First-principles data

When Al3AsSb2 (I-4m2) is calculated with WC, the me* is 0.13 m0.
When Zr3Si3N8 (C2) is calculated with GLLB-SC, the me* is 0.74 m0.
We ran DFT (r2SCAN) on Na2SnTeO6 (R-3) and found that its me* is 0.48 m0.
We ran DFT (LDA) on ordered W0.5Mo0.5Te0.5Se1.5 (P1) (+2% uniaxial strain along [001]) and found that its me* is 0.64 m0.
We ran GFN1-xTB (tight binding) on ordered Zr0.25Ti0.75O2 (P-4m2) (-1.2% biaxial strain in the (110) plane) and found that its me* is 1.15 m0.
When ordered In0.5Ga0.5S (R3m) is calculated with LDA (VWN), the me* is 0.14 m0.
When ordered W0.5Mo0.5Te2 (P-3m1) (-0.8% biaxial strain in the (0001) plane) is calculated with GLLB-SC, the me* is 0.48 m0.
We ran DFT-PBEsol on MgAg2SiS4 (I-4) and found that its me* is 0.22 m0.
When a sheet of MoSe2 (+1.5% biaxial strain in its plane) is calculated with DFT-PBEsol, the me* is 0.48 m0.
We ran DFT-PBEsol on ordered Sn0.5Si0.5O2 (P2) and found that its me* is 0.47 m0.
We ran DFT-PBEsol on ScInSi2O7 (C2) and found that its me* is 0.51 m0.
We ran DFT-PBEsol on ordered Na0.75Li0.25S (P-3m1) and found that its me* is 0.64 m0.
When Ca4P2O (I4/mmm) (+1.5% biaxial strain in the (110) plane) is calculated with DFT-PBE, the me* is 0.28 m0.
We ran DFT (r2SCAN) on Ge3SiO8 (P2/m) and found that its me* is 0.31 m0.
We ran DFT-PBEsol on HfSi5N8 (I-4) and found that its me* is 0.82 m0.
We ran PBEsol+D3(BJ) on CsGeI2Br (P4/mmm) (remark: doubtful: the gap is so narrow that the bands may be inverted) and found that its me* is 0.05 m0.